Simulation summary

r2SCAN gives WZnB (space group Cmcm) a bulk modulus B of 201 GPa. r2SCAN gives 15R-silicon carbide a bulk modulus B of 228 GPa. In the lab, it shows a bulk modulus of 224 GPa (15R, XRD). r2SCAN gives WReSi$_{4}$ (space group Cmmm) a bulk modulus B of 238 GPa. r²SCAN+rVV10 predicts that YZrBi (space group I4/mmm) has a bulk modulus B of 80 GPa. r2SCAN gives Ba$_{3}$PtO$_{4}$ (space group I4/mmm) a bulk modulus B of 92 GPa. r2SCAN predicts that Ra$_{3}$GaN$_{3}$ (space group P6$_{3}$/m) has a bulk modulus B of 32 GPa. r2SCAN predicts that PdHf15O32 (space group C2) has a bulk modulus B of 188 GPa. r²SCAN+U predicts that Co$_{3}$Mn$_{2}$O$_{8}$ (space group Imm2) has a bulk modulus B of 164 GPa. r²SCAN+rVV10 predicts that Bi$_{2}$ZnO$_{4}$ (space group P2$_{1}$/c) has a bulk modulus B of 53 GPa. r2SCAN gives MgAuAl (space group F$\bar{4}$3m) a bulk modulus B of 84 GPa. r2SCAN predicts that KHf$_{2}$N$_{3}$ (space group P6$_{3}$/mmc) has a bulk modulus B of 144 GPa. r2SCAN predicts that K$_{2}$TlIn$_{9}$Ga$_{6}$O$_{24}$ (space group P$\bar{3}$m1) has a bulk modulus B of 156 GPa. r²SCAN+rVV10 predicts that Ta2NiS6 (space group Cmc21) has a bulk modulus B of 45 GPa. r²SCAN+rVV10 gives Ga$_{2}$GeSiSe$_{2}$ (space group R$\bar{3}$m) a bulk modulus B of 39 GPa. r2SCAN gives half-Heusler HfPtSn a bulk modulus B of 153 GPa. r2SCAN gives Ti$_{2}$CoAl$_{3}$ (space group P$\bar{4}$m2) a bulk modulus B of 125 GPa.